Simulation summary

Compound	Symmetry	System	Method	Cell volume per atom [A^3/atom]
SiGe	Fmmm	-0.5% biaxial strain in the (001) plane	AM05	22.6
GaAl₅	P-6m2	-	PBEsol	16.5
In₃Al₃GaSbAs₆	Cm	-	PBEsol	25.7
YCo₂SiP	I4mm	-	mBEEF	13.9
HfIn₅	Cmmm	-	PET-MAD-S 1.6 (machine-learned potential)	22.9
CaAuAgIn	F-43m	-	PBEsol	20.6
BaCd₂AgZn	I4mm	-	SevenNet-l3i5 (machine-learned potential)	26.6
RbLi2BiBr3Cl3	P1	-	PBEsol	31.4